Calculations on ordered W0.8Mo0.2 (010) (Fmmm, no. 69) (8.9 Å film) with optB88-vdW (remark: doubtful) yield a DOS within ~0.2 eV of EF of 0.804 states/eV per atom. With PBEsol, we obtain for RuMoSi (110) (F-43m, no. 216) (10.2 Å film) a DOS within ~0.2 eV of EF of 0.648 states/eV per atom. Calculations on the (110) surface plane of MnS (manganous sulfide) (Fm-3m, no. 225) (6.8 Å film) with LDA yield a DOS within ~0.2 eV of EF of 0.890 states/eV per atom, a spin polarisation of the electronic states near the Fermi level of -39.79 % and a largest on-site spin moment of 3.340 Bohr magnetons. With PBE+rVV10L, we obtain for a (001) film of NiSi (about 14 Å thick, with Pt for the outermost Ni) a DOS within ~0.2 eV of EF of 0.330 states/eV per atom. Calculations on a slab model of the (010) surface of Al3Cu2 (about 9 Å thick ({331} on the underlying cubic axes), with Mg for the outermost Al) with r2SCAN yield a DOS within ~0.2 eV of EF of 0.389 states/eV per atom. Calculations on body-centered cubic elemental potassium (110) (7.4 Å film) with PBEsol yield a DOS within ~0.2 eV of EF of 0.795 states/eV per atom. With r2SCAN, we obtain for the (110) surface of TiTaSi4 (F222) (4.1 Å film) (remark: doubtful) a DOS within ~0.2 eV of EF of 0.627 states/eV per atom. Calculations on Cu3Co (Pm-3m, no. 221) with revPBE yield a DOS within ~0.2 eV of EF of 0.933 states/eV per atom, an average electron speed at the Fermi level of 2.373 10⁵ m/s, a spin polarisation of the electronic states near the Fermi level of -70.34 % and a largest on-site spin moment of 1.314 Bohr magnetons. With WC, we obtain for NiRuMo (001) (C2/m, no. 12) (12.0 Å film) a DOS within ~0.2 eV of EF of 1.110 states/eV per atom. With vdW-DF2, we obtain for the (110) surface plane of NaTl (sodium thallide) (Pm-3m, no. 221) (8.1 Å film) a DOS within ~0.2 eV of EF of 0.626 states/eV per atom. Calculations on AlRe2Y2Sb (010) (Amm2, no. 38) (6.3 Å film) with PBE yield a DOS within ~0.2 eV of EF of 0.722 states/eV per atom. With r2SCAN, we obtain for PtAg3 (111) (Pm-3m, no. 221) (6.9 Å film) (remark: doubtful) a DOS within ~0.2 eV of EF of 0.182 states/eV per atom. With PBE, we obtain for ordered Ta0.5Nb0.5C (R-3m, no. 166) a DOS within ~0.2 eV of EF of 0.331 states/eV per atom and an average electron speed at the Fermi level of 7.387 10⁵ m/s. With LDA, we obtain for a sheet of SnCuO2 (P4mm) (4 layers) (remark: doubtful) a DOS within ~0.2 eV of EF of 0.382 states/eV per atom. Calculations on a (100) film of TaGa3 (about 10 Å thick, with Cd for the outermost Ga) with PBEsol yield a DOS within ~0.2 eV of EF of 0.607 states/eV per atom. With LDA, we obtain for WGeSi (I4mm, no. 107) a DOS within ~0.2 eV of EF of 0.150 states/eV per atom and an average electron speed at the Fermi level of 5.009 10⁵ m/s. With vdW-DF-C09, we obtain for the (001) surface plane of PdSb2 (palladium diantimonide) (Pa-3, no. 205) (12.9 Å film) a DOS within ~0.2 eV of EF of 0.320 states/eV per atom. Calculations on ordered Ga0.5Al0.5Sb (010) (Cm, no. 8) (11.2 Å film) with WC yield a DOS within ~0.2 eV of EF of 0.298 states/eV per atom. Calculations on the (100) surface of WRuO4 (Cmmm) (6.8 Å film) with PW91 yield a DOS within ~0.2 eV of EF of 0.673 states/eV per atom. With rev-vdW-DF2, we obtain for CoMnCaP2 (I-4m2, no. 119) a DOS within ~0.2 eV of EF of 0.427 states/eV per atom. With r2SCAN, we obtain for a (100) film of TaTiSi2 (about 10 Å thick (on the ordered crystal's own axes), with Zr for the outermost Ti) a DOS within ~0.2 eV of EF of 0.544 states/eV per atom. Calculations on PtBaSb (11-20) (P-6m2, no. 187) (9.1 Å film) with PBEsol yield a DOS within ~0.2 eV of EF of 0.823 states/eV per atom. Calculations on α-VSr2O4 (001) (12.6 Å film) with AM05 yield a DOS within ~0.2 eV of EF of 0.353 states/eV per atom, a spin polarisation of the electronic states near the Fermi level of 81.88 % and a largest on-site spin moment of 0.663 Bohr magnetons. Calculations on a slab model of the (001) surface of YbTe (ytterbium(II) telluride) (about 12 Å thick, with Pb for the outermost Yb) with PBEsol (remark: 4f levels left out) yield a DOS within ~0.2 eV of EF of 2.159 states/eV per atom. With PBE, we obtain for a slab model of the (010) surface of TiGe2 (titanium digermanide) (about 11 Å thick, with Al for the outermost Ge) a DOS within ~0.2 eV of EF of 0.703 states/eV per atom. With PBEsol, we obtain for Ti6CN5 (100) (C2/m, no. 12) (9.0 Å film) a DOS within ~0.2 eV of EF of 0.410 states/eV per atom. Calculations on ordered Si2.5Ge1.5C (100) (I-4m2, no. 119) (7.1 Å film) with PBE yield a DOS within ~0.2 eV of EF of 0.220 states/eV per atom. With PBE, we obtain for the (10-11) surface of RuIr (R-3m) (4.7 Å film) a DOS within ~0.2 eV of EF of 1.606 states/eV per atom. With LDA, we obtain for ZnCu (11-20) (R-3m, no. 166) (5.2 Å film) a DOS within ~0.2 eV of EF of 0.336 states/eV per atom. With PBEsol, we obtain for GaFeMnAs (001) (P21, no. 4) (4.7 Å film) a DOS within ~0.2 eV of EF of 0.567 states/eV per atom, a spin polarisation of the electronic states near the Fermi level of -33.09 % and a largest on-site spin moment of 2.810 Bohr magnetons. With PBEsol, we obtain for Ga2NAs (R3m, no. 160) a DOS within ~0.2 eV of EF of 0.199 states/eV per atom. Calculations on orthorhombic dinickel silicide (100) (9.8 Å film) with revPBE yield a DOS within ~0.2 eV of EF of 0.488 states/eV per atom.